Calculated properties

splitting of surface-bound Zn(C2H5)(acac) into Zn(C2H5)* and acac* at Pt(111) (acac: acetylacetonate) was studied in harmonic transition-state theory on rev-vdW-DF2 (remark: this method missed its lab check on barriers), where its 300 °C reverse rate constant per site at unit coverages, log10(k/s⁻¹) equals 12.2 and its log10 of the reactive uptake coefficient per gas-surface collision at T = 300 °C equals 0.0.

the breakup of surface-bound Rh(PF3) into surface-bound Rh and PF3 fragments on (111)-oriented rhodium predosed with phosphorus to a surface density of 6.0 atoms/nm² (slab area 1.01 × 10⁻¹⁴ cm² per cell) was studied in harmonic transition-state theory on r²SCAN+rVV10//rev-vdW-DF2 (remark: the same calculation in rev-vdW-DF2 missed its lab check on clean surfaces' barriers; the surface itself rearranges; the barrier may be too high, as the path starts above the reactants' lowest state; the slab's lower magnetic state isn't used), where its 300 °C reverse rate constant per site at unit coverages, log10(k/s⁻¹) equals 5.0.

Within harmonic transition-state theory on rev-vdW-DF2, the surface step NH3* + F* → NH2* + HF* on an Mo(321) slab carrying 10.8 preadsorbed F atoms per nm² (slab area 1.11 × 10⁻¹⁴ cm² per cell) (remark: this method missed its lab check on clean surfaces' barriers) is found to have a 300 °C reverse rate constant per site at unit coverages, log10(k/s⁻¹) of 8.5.

SiH2I2* → SiH2I* + I* on the Ni-terminated (100) surface of δ-Ni2Si (b < a < c setting) with 2.9 CH2CHCH2/nm² preadsorbed (slab area 1.05 × 10⁻¹⁴ cm² per cell) was studied in harmonic transition-state theory on optB88-vdW//rev-vdW-DF2 (remark: the same calculation in rev-vdW-DF2 missed its lab check on clean surfaces' barriers; the layer rearranges into a higher form than its reference, and a lower one may exist; the barrier may be too high, as the path starts above the reactants' lowest state; the saddle has no imaginary mode on a rigid slab; the barrier may be too low, as DFT didn't follow the whole path), where its 300 °C reverse rate constant per site at unit coverages, log10(k/s⁻¹) equals -2.2.

the reaction AlH2(hfac)* → AlH2* + hfac* on Al/Cu-terminated θ-CuAl2(101) (hfac: hexafluoroacetylacetonate) was studied in harmonic transition-state theory on RPBE//rev-vdW-DF2 (remark: the surface itself rearranges; the saddle has no imaginary mode on a rigid slab; the barrier may be too low, as DFT didn't follow the whole path; DFT didn't follow the whole path), where its 300 °C reverse rate constant per site at unit coverages, log10(k/s⁻¹) equals 11.1.

the reaction Hf(NH3)Cp2Cl2* → Hf(HCl)(NH2)Cp2Cl* on Hf/N-terminated HfN(100) was studied in harmonic transition-state theory on r²SCAN+rVV10//rev-vdW-DF2 (remark: the same calculation in rev-vdW-DF2 missed its lab check on barriers; an adsorbate's ring lies on the surface, and has nearly left its metal; the barrier may be far too high, as the path may not begin at the reactant's lowest pose; only an estimate, as no saddle converged), where its 300 °C reverse rate constant, log10(k/s⁻¹) equals -8.8.

Within harmonic transition-state theory on optB88-vdW//rev-vdW-DF2, the reaction RuO(cymene)* → RuO* + cymene* on Ru(10-11) (cymene: p-cymene) (remark: the same calculation in rev-vdW-DF2 missed its lab check on barriers; the barrier may be far too high, as the path may not begin at the reactant's lowest pose) is found to have a 300 °C reverse rate constant per site at unit coverages, log10(k/s⁻¹) of 3.4.

Within harmonic transition-state theory on RPBE//rev-vdW-DF2, the reaction C6H6* → cyclo[CCHCHCHCHCH]* + H* on Si-terminated Mo3Si(110) precovered with 17.7 Si per nm² (slab area 1.35 × 10⁻¹⁴ cm² per cell) (remark: the surface itself rearranges; the layer rearranges into a lower form than its reference; the search may have missed a lower arrangement of the layer) is found to have a 300 °C reverse rate constant per site at unit coverages, log10(k/s⁻¹) of 2.1.

Within harmonic transition-state theory on optB88-vdW//rev-vdW-DF2, bond scission in adsorbed SiH3F yielding SiH2F* + H* on the Ni/Si termination of NiSi(010) (Miller indices for b < a < c) (remark: the same calculation in rev-vdW-DF2 missed its lab check on barriers; a bond is so stretched that an adsorbate may be little more than its pieces; the barrier may be too low, as DFT didn't follow the whole path) is found to have a 300 °C reverse rate constant per site at unit coverages, log10(k/s⁻¹) of 7.2.

iodine transfer from adsorbed SiI3 to the Si-terminated (10-11) surface of hexagonal MoSi2 to form adsorbed SiI2 was studied in harmonic transition-state theory on RPBE//rev-vdW-DF2 (remark: the surface itself rearranges; further bonds break past the saddle), where its 300 °C reverse rate constant per site at unit coverages, log10(k/s⁻¹) equals 5.4.

splitting of SiFN(CH3)2* into N(CH3)2* + SiF* on the mixed cobalt/silicon-terminated CoSi2(110) surface was studied in harmonic transition-state theory on rev-vdW-DF2 (remark: this method missed its lab check on barriers), where its 300 °C reverse rate constant per site at unit coverages, log10(k/s⁻¹) equals 3.6.

Within harmonic transition-state theory on r²SCAN+rVV10//rev-vdW-DF2, AlH(CH3)2* → AlH(CH3)* + CH3* over IrAl(110) terminated by Al and Ir, Cl precoverage 7.8 nm⁻² (slab area 1.02 × 10⁻¹⁴ cm² per cell) (remark: the same calculation in rev-vdW-DF2 missed its lab check on clean surfaces' barriers; the layer rearranges into a higher form than its reference, and a lower one may exist; the saddle has no imaginary mode on a rigid slab; the surface itself rearranges; the barrier may be too low, as DFT didn't follow the whole path) is found to have a 300 °C reverse rate constant per site at unit coverages, log10(k/s⁻¹) of 4.4.

the reaction AlCpI2* → AlCpI* + I* on Al-terminated Ni2Al3(10-11) was studied in harmonic transition-state theory on rev-vdW-DF2 (remark: this method missed its lab check on barriers), where its 300 °C reverse rate constant per site at unit coverages, log10(k/s⁻¹) equals 8.9 and its log10 of the reactive uptake coefficient per gas-surface collision at T = 300 °C equals 0.0.

Within harmonic transition-state theory on optB88-vdW//rev-vdW-DF2, the SiH3Cl* → SiH3* + Cl* reaction on CO-precovered (6.2 CO/nm²) RuSi(110) of CsCl type with Ru/Si termination (slab area 0.97 × 10⁻¹⁴ cm² per cell) (remark: the same calculation in rev-vdW-DF2 missed its lab check on clean surfaces' barriers; the surface itself rearranges) is found to have a 300 °C reverse rate constant per site at unit coverages, log10(k/s⁻¹) of 4.2.

HCN* dissociation to CH* and N* on the Al/Co-terminated CoAl(110) surface at a preadsorbed Al coverage of 14.3 nm⁻² (slab area 0.91 × 10⁻¹⁴ cm² per cell) was studied in harmonic transition-state theory on r²SCAN+rVV10//rev-vdW-DF2 (remark: the same calculation in rev-vdW-DF2 missed its lab check on clean surfaces' barriers; the surface itself rearranges; the slab's lower magnetic state isn't used), where its 300 °C reverse rate constant per site at unit coverages, log10(k/s⁻¹) equals -9.6.

Within harmonic transition-state theory on rev-vdW-DF2, the surface reaction Ta(NH)I4(ads) + H(ads) → Ta(NH)I3(ads) + HI(ads) on N-terminated ε-TaN(10-11) (remark: this method missed its lab check on barriers; a pose with a barely broken bond is lower; a much lower path may exist) is found to have a 300 °C reverse rate constant per site at unit coverages, log10(k/s⁻¹) of 6.6.

the fragmentation of adsorbed Mo(CO)5 into Mo(CO)4 and CO adspecies on Si-terminated Mo5Si3(110) was studied in harmonic transition-state theory on RPBE//rev-vdW-DF2, where its 300 °C reverse rate constant per site at unit coverages, log10(k/s⁻¹) equals 7.1.

Within harmonic transition-state theory on RPBE//rev-vdW-DF2, the elementary step WF6* + Al* → WF5* + AlF* on W(110) (remark: the saddle is only one stage's, and another may be higher; DFT didn't follow the whole path) is found to have a 300 °C reverse rate constant per site at unit coverages, log10(k/s⁻¹) of -10.3.

Within harmonic transition-state theory on rev-vdW-DF2, H loss from SiH2Cl2* to give SiHCl2* and H* on the Si-terminated (111) facet of NiSi2 already carrying 8.7 Cl adatoms per nm² (slab area 1.15 × 10⁻¹⁴ cm² per cell) (remark: this method missed its lab check on clean surfaces' barriers; the surface itself rearranges; an adsorbed state may be short-lived) is found to have a 300 °C reverse rate constant per site at unit coverages, log10(k/s⁻¹) of 5.3.

Within harmonic transition-state theory on optB88-vdW//rev-vdW-DF2, hydrogen loss from adsorbed SiH2I2 (SiH2I2* → SiHI2* + H*) on the Si-terminated C54-TiSi2(111) slab carrying 4.4 preadsorbed CH3CH(CH3)O/nm² (slab area 1.36 × 10⁻¹⁴ cm² per cell) (remark: the same calculation in rev-vdW-DF2 missed its lab check on clean surfaces' barriers; the surface itself rearranges; the layer rearranges into a higher form than its reference, and a lower one may exist; the layer has a lower arrangement that the search missed; counts from the reactant's rearranged layer; the top may be too high, as its layer is in a higher form than the reactant's; the search may have missed a lower arrangement of the layer) is found to have a 300 °C reverse rate constant per site at unit coverages, log10(k/s⁻¹) of 1.2.

the reaction Al(CH3)3* → Al(CH3)2* + CH3* on Al/Ni-terminated NiAl(110) precovered with 1.2 iPr-dad per nm² (1.64 nm² cell, iPr-dad: 1,4-diisopropyl-1,4-diazabutadiene) was studied in harmonic transition-state theory on RPBE//rev-vdW-DF2, where its 300 °C reverse rate constant per site at unit coverages, log10(k/s⁻¹) equals 10.2 and its log₁₀ of the reaction probability per gas-surface collision at 300 °C, without blocking by the layer equals -11.8.

Within harmonic transition-state theory on rev-vdW-DF2, the surface step Ir(cyclo[CH2CHCHCHCHCH])(C5H4Me)* → Ir(C5H4Me)* + cyclo[CH2CHCHCHCHCH]* on Ir(100) (remark: this method missed its lab check on barriers; the barrier may be too low, as DFT didn't follow the whole path) is found to have a 300 °C reverse rate constant per site at unit coverages, log10(k/s⁻¹) of 0.4.

the formation of SiH3SiHSiH3* and H* from Si3H8* on the Co/Si-terminated CoSi(100) slab with PF3 preadsorbed at a surface density of 4.3 nm⁻² (slab area 1.17 × 10⁻¹⁴ cm² per cell) was studied in harmonic transition-state theory on RPBE//rev-vdW-DF2 (remark: an adsorbate has partly split; further bonds break past the saddle), where its 300 °C reverse rate constant per site at unit coverages, log10(k/s⁻¹) equals 7.3.

Within harmonic transition-state theory on RPBE//rev-vdW-DF2, the reaction Hf(N(CH3)2)3(Cp)* → Hf(CH3NCH2)(N(CH3)2)2(Cp)* + H* on Si-terminated HfSi(210) (axes b < c < a) (remark: DFT didn't follow the whole path) is found to have a 300 °C reverse rate constant per site at unit coverages, log10(k/s⁻¹) of 3.4 and a log10 of the reactive uptake coefficient per gas-surface collision at T = 300 °C of -25.9.